First-principles data

When an O atom (neighbours Ga at 1.96 Å (which has 6 O), In at 2.10 Å (6 O), In at 2.14 Å (5 O); 2.59 Å from the defect) at interstitial H (charge -1; as H on metal; nearest metals In at 1.8 Å, In at 1.8 Å, Ga at 2.7 Å, Ga at 3.1 Å and In at 3.2 Å) in amorphous InGaZnO4 is calculated with r²SCAN (remark: not checked against measurements; a learned potential made the glass; usually not the lowest form at this charge; without the cell's charged background, about 0.2 eV higher per unit of positive charge; with the core hole its sign may differ), the initial-state O 1s binding energy relative to the average for oxygen in the defect-free film is -0.88 eV and the initial-state O 1s core-level binding energy shift relative to the same atom in the defect-free structure is -0.32 eV.